DFT results

optB88-vdW//rev-vdW-DF2 gives *BH₂N(C(CH₃)(NCH₃))(CH₃) → *Me-amd + *BH₂ over Ru(101̄1) (Me-amd: N,N'-dimethylacetamidinate) (remark: not checked against measurements) a reaction energy (each species adsorbed separately) of 0.02 eV.

optB88-vdW//rev-vdW-DF2 predicts that decomposition of adsorbed CCHC(O)CHCC to adsorbed CCCHCO and adsorbed CHC on the Mo(110) surface (remark: not checked against measurements) has a reaction energy (each species adsorbed separately) of -0.39 eV.